According to r2SCAN shifted to the HSE06 gap, CrPtPbO6 [P-31c] has a calculated absorption onset relative to the band gap of 0.04 eV, a photon energy at which the direct absorption coefficient reaches 10 μm⁻¹ of 1.62 eV, a coefficient of direct absorption for 589 nm light of 30 per μm and an ideal solar cell efficiency for a 0.5 μm thick absorber with direct absorption only of 31.7 %.
According to DFT (r2SCAN), FeCu4Se4 [I-42m] has a Cu 3d PDOS per atom integrated over occupied states of 9.7, a DOS-weighted average of E − E_F over occupied Cu 3d states of -2.45 eV, a Fe 3d PDOS per atom integrated over occupied states of 6.4, a DOS-weighted average of E − E_F over occupied Fe 3d states of -3.76 eV, a Se 4p PDOS per atom integrated over occupied states of 4.8 and a DOS-weighted average of E − E_F over occupied Se 4p states of -3.76 eV.
According to r2SCAN+rVV10, Ag4SBr2 [P2_1/m] has an Ag–S nearest-neighbor distance of 2.42 Å and an Ag–Br nearest-neighbor distance of 2.57 Å.
According to DFT (r2SCAN), SnPd2Ca [R-3m] has a bulk resistivity times mean free path along the axis where the product is largest of 16.8 ×10⁻¹⁶ Ω m².